Calculated properties

Compound, Symmetry, Case, Method, Result
Ba3AlAs3, "Cmce, no. 64", +1.5% biaxial strain in the (001) plane, PBEsol, first-shell Al bond distance (max.) 2.525 Å; ε⊥ (normal to the (001) plane) -0.767 %
In4AlGaAs2Sb4, "Cm, no. 8", +1% biaxial strain in the (010) plane, PBEsol, first-shell Al bond distance (max.) 2.669 Å; ε⊥ (normal to the (010) plane) -0.649 %
AlBN2, "Cm, no. 8", +4.5% uniaxial strain along [010], PBEsol, first-shell Al bond distance (max.) 2.169 Å; mean lateral strain ε_lat -1.084 %
Al2PAs, "Cm, no. 8", +1% uniaxial strain along [100], PBEsol, first-shell Al bond distance (max.) 2.464 Å; mean lateral strain ε_lat -0.224 %
TaCoAl2, "Fmmm, no. 69", +0.8% uniaxial strain along [010], PBEsol, first-shell Al bond distance (max.) 2.754 Å; mean lateral strain ε_lat -0.233 %
Ru2Ni2CuAl5, P2/m, +1.2% uniaxial strain along [001], PBEsol, first-shell Al bond distance (max.) 3.139 Å
TiNiAl2, "Pmc2_1, no. 26", +1% biaxial strain in the (100) plane, PBEsol, first-shell Al bond distance (max.) 2.964 Å; ε⊥ (normal to the (100) plane) -0.738 %
Ta3Al5, Pmmm, -2% biaxial strain in the (001) plane, PBE, first-shell Al bond distance (max.) 3.025 Å; ε⊥ (normal to the (001) plane) 1.795 %
Al3P2As, C222, +1.6% biaxial strain in the (001) plane, PBEsol, first-shell Al bond distance (max.) 2.452 Å; ε⊥ (normal to the (001) plane) -1.680 %
InGaAl2O6, Cm, -1.5% biaxial strain in the (010) plane, PBEsol, first-shell Al bond distance (max.) 2.036 Å; ε⊥ (normal to the (010) plane) 0.971 %
Ga4Al2P5As, Cm, +1% biaxial strain in the (001) plane, PBEsol, first-shell Al bond distance (max.) 2.436 Å; ε⊥ (normal to the (001) plane) -0.763 %
CoNiAl2, "Cmcm, no. 63", +2% biaxial strain in the (001) plane, PBE, first-shell Al bond distance (max.) 2.920 Å; ε⊥ (normal to the (001) plane) -1.229 %
LiCaAlP2, "Pmmm, no. 47", -1.5% biaxial strain in the (001) plane, PBE, first-shell Al bond distance (max.) 2.449 Å; ε⊥ (normal to the (001) plane) 3.029 %
Ga3AlN4, Pm, at 20 GPa, PBEsol, first-shell Al bond distance (max.) 1.848 Å; volumetric change -8.287 %
Ga4AlAs5, "Imm2, no. 44", -, r2SCAN, first-shell Al bond distance (max.) 2.456 Å
LaScAl2O6, "Imm2, no. 44", +0.5% uniaxial strain along [001], r2SCAN, first-shell Al bond distance (max.) 1.965 Å; mean lateral strain ε_lat -0.126 %
GaAl4Sb5, "Imm2, no. 44", +2% uniaxial strain along [010], PBEsol, first-shell Al bond distance (max.) 2.688 Å; mean lateral strain ε_lat -0.523 %
In2AlAsSb2, Imm2, +3.6% biaxial strain in the (100) plane, r2SCAN, first-shell Al bond distance (max.) 2.737 Å; ε⊥ (normal to the (100) plane) -1.968 %
Ga5AlN6, "Cm, no. 8", +4.5% biaxial strain in the (100) plane, PBE, first-shell Al bond distance (max.) 1.981 Å; ε⊥ (normal to the (100) plane) -2.370 %
InAl3N4, "Pm, no. 6", +3% biaxial strain in the (001) plane, PBE, first-shell Al bond distance (max.) 2.002 Å; ε⊥ (normal to the (001) plane) -1.879 %
Cu2InAlO4, Imm2, -, PBE, first-shell Al bond distance (max.) 2.007 Å
Y2Sc2AlN5, "Cm, no. 8", -3.6% uniaxial strain along [100], PBEsol, first-shell Al bond distance (max.) 2.330 Å; mean lateral strain ε_lat 0.980 %
Ti3Ni3Al2, "Pm, no. 6", +2% biaxial strain in the (001) plane, PBEsol, first-shell Al bond distance (max.) 3.113 Å; ε⊥ (normal to the (001) plane) -2.184 %
AlGaB2N4, "Amm2, no. 38", -, PBEsol, first-shell Al bond distance (max.) 1.853 Å
Al2Cu, "C2/m, no. 12", -0.5% biaxial strain in the (001) plane, r2SCAN, first-shell Al bond distance (max.) 2.829 Å; ε⊥ (normal to the (001) plane) 0.667 %
theta-Al2O3, -, -0.5% uniaxial strain along [010], PBE, first-shell Al bond distance (max.) 2.016 Å; mean lateral strain ε_lat 0.111 %
MnFeAlSb, P21, +3% uniaxial strain along [001], PBE, first-shell Al bond distance (max.) 3.148 Å; mean lateral strain ε_lat -0.635 %
AgAl3, "Cmmm, no. 65", +1.6% uniaxial strain along [010], PBEsol, first-shell Al bond distance (max.) 2.877 Å
InGa2Al2Sb5, Imm2, at 4 GPa, PBEsol, first-shell Al bond distance (max.) 2.617 Å; volumetric change -6.535 %
AlB7N6P2, "Pm, no. 6", at 0.5 GPa, PBE+D3(BJ), first-shell Al bond distance (max.) 2.717 Å; volumetric change -1.856 %
Al4PAs3, "Amm2, no. 38", -, PBEsol, first-shell Al bond distance (max.) 2.463 Å
alumotantite (AlTaO4), -, -, PBEsol, first-shell Al bond distance (max.) 1.919 Å